amorphous oxide of Ga and Zn in the atomic ratio 5:1, O atom (bonded to 2 Ga; to 3 Ga without the defect; 3.70 Å from the defect) at interstitial H (charge -1; as a hydroxyl; nearest metals Ga at 2.4 Å, Ga at 2.5 Å, Ga at 2.5 Å, Ga at 2.6 Å and Zn at 2.6 Å) | r²SCAN (remark: such values missed their lab check; a learned potential made the glass; metals trap two of the electrons; includes a lasting rearrangement of the glass) | ¹⁷O NMR quadrupolar coupling parameter C_Q -6.43 MHz | asymmetry ηQ of the quadrupole coupling tensor 0.27
amorphous In-Ga-Zn-O (In:Ga:Zn = 2:1:3), O atom (neighbours Ga at 1.84 Å (which has 4 O), Ga at 1.86 Å (5 O), Zn at 1.92 Å (3 O); 2.78 Å from the defect) at interstitial H (charge -1; as H on metal; nearest metals Zn at 1.6 Å, Zn at 1.7 Å, Ga at 2.5 Å, Zn at 2.5 Å and Ga at 3.0 Å) | LAK on r2SCAN geometries (remark: such values missed their lab check; a learned potential made the glass; usually not the lowest form at this charge) | ¹⁷O NMR quadrupolar coupling parameter C_Q -4.31 MHz | asymmetry ηQ of the quadrupole coupling tensor 0.59
amorphous In-Ga-Zn oxide (In:Ga:Zn = 1:1:4), O atom (bonded to 1 In and 3 Zn; 4.00 Å from the defect) at interstitial H (charge -1; as H on metal; nearest metals Zn at 1.7 Å, In at 2.0 Å, Zn at 2.8 Å, In at 3.3 Å and Zn at 3.4 Å) | r²SCAN (remark: such values missed their lab check; a learned potential made the glass; usually not the lowest form at this charge) | ¹⁷O NMR quadrupolar coupling parameter C_Q -3.04 MHz | asymmetry ηQ of the quadrupole coupling tensor 0.36
amorphous In-Ga-Zn-O (In:Ga:Zn = 1:3:2), O atom (bonded to 1 In, 2 Ga and 1 Zn at 1.83 to 2.33 Å), pristine, quenched model 8 | LAK on r2SCAN geometries (remark: such values missed their lab check; a learned potential made the glass) | ¹⁷O NMR quadrupolar coupling parameter C_Q 1.88 MHz
amorphous oxide of In and Zn in the atomic ratio 1:1, O atom (bonded to 2 In and 2 Zn at 1.96 to 2.22 Å), pristine, quenched model 5 | r2SCAN with semicore states (remark: such values missed their lab check; a learned potential made the glass) | ¹⁷O NMR quadrupolar coupling parameter C_Q 3.77 MHz
amorphous In-Ga-Zn oxide (In:Ga:Zn = 1:4:1), O atom (bonded to 2 Ga and 1 Zn at 1.83 to 1.98 Å), defect-free, quenched sample 8 | LAK on r2SCAN geometries (remark: such values missed their lab check; a learned potential made the glass) | ¹⁷O NMR quadrupolar coupling parameter C_Q 5.13 MHz
amorphous oxide of In and Zn in the atomic ratio 1:2, O atom (bonded to 1 In and 3 Zn; 2.79 Å from the defect) at an O vacancy holding two H (charge 0; as two H on metals; the missing O was bonded to 2 In and 1 Zn; nearest metals Zn at 1.8 Å, In at 1.9 Å, In at 2.4 Å, In at 3.1 Å and Zn at 3.6 Å) | LAK on r2SCAN geometries (remark: such values missed their lab check; a learned potential made the glass) | ¹⁷O NMR quadrupolar coupling parameter C_Q -2.89 MHz
amorphous oxide of In and Ga in the atomic ratio 3:1, O atom (bonded to 3 In at 2.10 to 2.17 Å), pristine, quenched model 7 | r2SCAN with semicore states (remark: such values missed their lab check; a learned potential made the glass) | ¹⁷O NMR quadrupolar coupling parameter C_Q 4.87 MHz
amorphous In-Zn oxide (In:Zn = 2:1), O atom (bonded to 4 Zn at 1.91 to 2.29 Å), defect-free, quenched sample 8 | LAK on r2SCAN geometries (remark: such values missed their lab check; a learned potential made the glass) | ¹⁷O NMR quadrupolar coupling parameter C_Q 1.58 MHz
amorphous oxide of In and Zn in the atomic ratio 1:3, O atom (bonded to 1 In and 2 Zn; 3.27 Å from the defect) at an O vacancy holding one H (charge +1; as H on metal; the missing O was bonded to 4 Zn; nearest metals Zn at 1.9 Å, Zn at 2.0 Å, Zn at 2.1 Å, Zn at 2.7 Å and Zn at 3.4 Å) | LAK on r2SCAN geometries (remark: such values missed their lab check; a learned potential made the glass) | ¹⁷O NMR quadrupolar coupling parameter C_Q 3.45 MHz
amorphous oxide of In and Ga in the atomic ratio 1:2, O atom (bonded to 3 Ga; 3.54 Å from the defect) at an O vacancy (charge +2; the missing O was bonded to 3 Ga; nearest metals Ga at 1.9 Å, Ga at 2.1 Å, Ga at 2.4 Å, Ga at 3.1 Å and In at 3.3 Å) | HSE06 on r2SCAN geometries (remark: such values missed their lab check; a learned potential made the glass) | ¹⁷O NMR quadrupolar coupling parameter C_Q 4.34 MHz
amorphous Ga2O3, O atom (bonded to 3 Ga at 1.86 to 1.93 Å) (the 2nd highest in coupling of 3 such), defect-free, quenched sample 5 | LAK on r2SCAN geometries (remark: such values missed their lab check; a learned potential made the glass) | ¹⁷O NMR quadrupolar coupling parameter C_Q 5.03 MHz
amorphous In-Ga-Zn-O (In:Ga:Zn = 2:1:1), O atom (bonded to 3 In and 1 Zn; 3.85 Å from the defect) at an O vacancy with one H 2.1 Å away (charge -1; as H on metal; the missing O was bonded to 2 In and 1 Ga; the metals nearest to the vacant site are Ga at 1.5 Å, In at 1.7 Å, In at 2.3 Å, Ga at 3.8 Å and In at 3.9 Å) | LAK on r2SCAN geometries (remark: such values missed their lab check; a learned potential made the glass; metals trap two of the electrons, and in HSE06 such forms are almost never as stable as charge +1) | ¹⁷O NMR quadrupolar coupling parameter C_Q -1.80 MHz
amorphous In-Ga-Zn-O (In:Ga:Zn = 3:2:1), O atom (bonded to 2 In and 1 Ga at 1.83 to 2.13 Å), pristine, quenched model 7 | r2SCAN with semicore states (remark: such values missed their lab check; a learned potential made the glass) | ¹⁷O NMR quadrupolar coupling parameter C_Q 5.20 MHz
amorphous form of In2O3, O atom (bonded to 4 In; 2.46 Å from the defect) at interstitial H (charge -1; as a hydroxyl; nearest metals In at 2.6 Å, In at 2.7 Å, In at 2.8 Å, In at 2.8 Å and In at 2.9 Å) | LAK on r2SCAN geometries (remark: such values missed their lab check; a learned potential made the glass; metals trap two of the electrons, and in HSE06 such forms are almost never as stable as charge +1; includes a lasting rearrangement of the glass) | ¹⁷O NMR quadrupolar coupling parameter C_Q 3.80 MHz
amorphous In-Ga-Zn-O (In:Ga:Zn = 5:1:6), O atom (bonded to 3 In and 1 Zn at 2.08 to 2.30 Å), pristine, quenched model 5 | LAK on r2SCAN geometries (remark: such values missed their lab check; a learned potential made the glass) | ¹⁷O NMR quadrupolar coupling parameter C_Q 3.97 MHz
amorphous oxide of In and Zn in the atomic ratio 1:5, O atom (bonded to 4 Zn; 3.39 Å from the defect) at an O vacancy (charge 0; the missing O was bonded to 1 In and 3 Zn; nearest metals Zn at 1.7 Å, In at 1.8 Å, Zn at 2.1 Å, Zn at 2.2 Å and Zn at 3.2 Å) | HSE06 on r2SCAN geometries (remark: such values missed their lab check; a learned potential made the glass; includes a lasting rearrangement of the glass) | ¹⁷O NMR quadrupolar coupling parameter C_Q 0.95 MHz
amorphous In-Ga-Zn-O (In:Ga:Zn = 1:2:1), O atom (of a hydroxyl; neighbours Ga at 1.93 Å (which has 5 O), Ga at 1.94 Å (4 O); H at 0.970 Å; 0.97 Å from the defect) at interstitial H (charge +1; as a hydroxyl; nearest metals Ga at 2.5 Å, Ga at 2.5 Å, Zn at 2.9 Å, In at 3.0 Å and In at 3.9 Å) | HSE06 on r2SCAN geometries (remark: such values missed their lab check; a learned potential made the glass) | ¹⁷O NMR quadrupolar coupling parameter C_Q 7.80 MHz | asymmetry ηQ of the quadrupole coupling tensor 0.76
amorphous In-Ga-Zn-O (In:Ga:Zn = 1:3:6), O atom (bonded to 1 In, 1 Ga and 2 Zn; 3.15 Å from the defect) at an O vacancy holding two H (charge +2; as one H on metal and a hydroxyl; the missing O was bonded to 3 In and 1 Zn; nearest metals In at 2.2 Å, In at 2.4 Å, Zn at 2.5 Å, In at 3.1 Å and In at 3.2 Å) | LAK on r2SCAN geometries (remark: such values missed their lab check; a learned potential made the glass) | ¹⁷O NMR quadrupolar coupling parameter C_Q -1.21 MHz
amorphous In-Ga-Zn oxide (In:Ga:Zn = 3:1:1), O atom (bonded to 2 In and 2 Zn at 1.89 to 2.21 Å), defect-free, quenched sample 6 | LAK on r2SCAN geometries (remark: such values missed their lab check; a learned potential made the glass) | ¹⁷O NMR quadrupolar coupling parameter C_Q 1.58 MHz
amorphous InGaZnO4, O atom (bonded to 2 In and 2 Zn; 2.98 Å from the defect) at an O vacancy with one H 2.2 Å away (charge -1; as H on metal; the missing O was bonded to 1 In, 1 Ga and 1 Zn; the metals nearest to the vacant site are In at 1.6 Å, Ga at 1.7 Å, Zn at 2.5 Å, Zn at 2.7 Å and Ga at 3.7 Å) | LAK on r2SCAN geometries (remark: such values missed their lab check; a learned potential made the glass; metals trap two of the electrons, and in HSE06 such forms are almost never as stable as charge +1; the sign means little, as η is near 1) | ¹⁷O NMR quadrupolar coupling parameter C_Q 1.02 MHz
amorphous In-Ga-Zn oxide (In:Ga:Zn = 2:3:1), O atom (bonded to 1 In and 2 Ga; to 1 In, 2 Ga and 1 Zn without the defect; 3.01 Å from the defect) at interstitial H (charge +1; as a hydroxyl; nearest metals Ga at 2.4 Å, Ga at 2.6 Å, In at 2.7 Å, Ga at 2.8 Å and Ga at 3.0 Å) | r²SCAN (remark: such values missed their lab check; a learned potential made the glass) | ¹⁷O NMR quadrupolar coupling parameter C_Q 5.28 MHz | asymmetry ηQ of the quadrupole coupling tensor 0.26
amorphous oxide of Ga and Zn in the atomic ratio 1:5, O atom (bonded to 4 Zn; 3.82 Å from the defect) at interstitial H (charge +1; as a hydroxyl; nearest metals Zn at 2.3 Å, Zn at 2.5 Å, Zn at 2.5 Å, Zn at 2.6 Å and Zn at 2.7 Å) | LAK on r2SCAN geometries (remark: such values missed their lab check; a learned potential made the glass; the sign means little, as η is near 1) | ¹⁷O NMR quadrupolar coupling parameter C_Q 1.81 MHz
amorphous oxide of In and Zn in the atomic ratio 5:1, O atom (bonded to 4 In; 2.50 Å from the defect) at an O vacancy holding one H (charge -1; as H on metal; the missing O was bonded to 4 In; nearest metals In at 2.0 Å, In at 2.2 Å, In at 2.3 Å, In at 2.4 Å and Zn at 3.3 Å) | LAK on r2SCAN geometries (remark: such values missed their lab check; a learned potential made the glass; it may ionize in a larger cell; metals trap two of the electrons, and in HSE06 such forms are almost never as stable as charge +1) | ¹⁷O NMR quadrupolar coupling parameter C_Q 1.78 MHz